C<sub>17</sub>H<sub>14</sub>BrMnN<sub>2</sub>O<sub>4</sub>S (P-1, no. 2) by r²SCAN+rVV10 → nearest neighbours (H–C) 1.08 Å, nearest neighbours (C–O) 1.15 Å, nearest neighbours (N–C) 1.29 Å, nearest neighbours (C–C) 1.38 Å, nearest neighbours (C–S) 1.76 Å, nearest neighbours (Mn–C) 1.77 Å
La<sub>4</sub>NiFe<sub>3</sub>O<sub>12</sub> (P-1, no. 2) by r²SCAN+U → elastic constant (C24) 9.4 GPa, elastic constant (C25) 3.2 GPa, elastic constant (C26) 1.2 GPa, elastic constant (C34) 3.7 GPa, elastic constant (C35) -9.0 GPa, elastic constant (C36) -0.2 GPa
Ba<sub>4</sub>As<sub>2</sub>IBr (P2/m, no. 10) by r²SCAN+rVV10 → quadrupole coupling size (Br) 6.31 MHz, highest NQR line (Br) 3.33 MHz
Sc<sub>5</sub>Rh<sub>6</sub>In (Immm, no. 71) by r2SCAN → mean Bader basin volume (Sc) 10.0 Å³, mean Bader basin volume (Rh) 21.8 Å³, mean Bader basin volume (In) 16.5 Å³
Cs3RbMg2Br8 (P-3m1) by r²SCAN+rVV10 → electrons per atom (filled shells, Cs 5p) 6.0, band centre from the valence band top (filled shells, Cs 5p) -6.66 eV, electrons per atom (filled shells, Rb 4p) 6.0, band centre from the valence band top (filled shells, Rb 4p) -8.95 eV, electrons per atom (filled shells, Br 4p) 5.8, band centre from the valence band top (filled shells, Br 4p) -0.84 eV
Co<sub>2</sub>Pd (Pnma, no. 62) by r2SCAN → magnetisation 1.31 T, spin polarisation at Fermi level -57 %
Sr<sub>3</sub>TaAs<sub>4</sub> (Pnma, no. 62) by r²SCAN+rVV10 → mean Bader charge (Sr) 1.43 e, mean Bader charge (Ta) 1.27 e, mean Bader charge (As) -1.39 e
SrNi<sub>4</sub>Ga<sub>6</sub> (P-6m2, no. 187) by r2SCAN → energy of formation -0.39 eV per atom